Computed values

formula	space group	method	interband imaginary permittivity ε″ at 0.5 eV	interband imaginary permittivity ε″ at 0.75 eV	interband imaginary permittivity ε″ at 1 eV	interband imaginary permittivity ε″ at 1.25 eV	interband imaginary permittivity ε″ at 1.5 eV	interband imaginary permittivity ε″ at 2 eV
Ag2InTeSe4	I-4m2	r2SCAN meta-GGA	12	24	21	17	17	15